We ran r2SCAN meta-GGA on a pair made of a substitutional Si impurity and a substitutional N impurity (SiGe–NGe) in diamond-cubic Ge (space group Fd-3m) (using measured cell parameters, net charge -1) (remark: such values missed their lab check; one k-point can split like atoms by about 0.3 eV) and found that its initial-state Ge 2p binding-energy shift from the perfect crystal (mean over 2 atoms 2.6 Å from the defect's centre) is 0.42 eV, its initial-state Ge 2p binding-energy shift from the perfect crystal (one atom 2.7 Å from the defect's centre) is -0.37 eV, its initial-state Ge 2p binding-energy shift from the perfect crystal (mean over 2 atoms 3.1 Å from the defect's centre) is -0.10 eV, its initial-state Ge 2p binding-energy shift from the perfect crystal (one atom 3.2 Å from the defect's centre) is -0.97 eV, its initial-state Ge 2p binding-energy shift from the perfect crystal (mean over 4 atoms 3.8 Å from the defect's centre) is -0.23 eV and its initial-state Ge 2p binding-energy shift from the perfect crystal (one atom 4.0 Å from the defect's centre) is -0.04 eV.